DFT results

| Formula | Space group | Theory | Remark | Dissociative adsorption energy of NH3 with fragments on neighboring sites, relaxed and evaluated with a machine-learned potential [eV] |
|---|---|---|---|---|
| Zr2TbTe4 (101) surface | C2/m, no. 12 | PET-MAD, on structures that it relaxed and DFT didn't | on (101), next to Zr | 0.51 |
| Co2LaAsN (112) surface | Cmcm, no. 63 | PET-MAD, on structures that it relaxed and DFT didn't | on (112), nearest to Co | -0.84 |